DFT results

orthorhombic CsLiTe (space group Cmce) by r2SCAN → density 3.78 g/cm³, energy above competing phases 27 meV/atom, cohesive energy 2.74 eV/atom
rhombohedral KZnCrO3 (space group R3m), start: HSE06 by spin-polarised G0W0 from HSE06 → margin from the conduction edge up to the lowest empty d level by G0W0 from HSE06 0.50 eV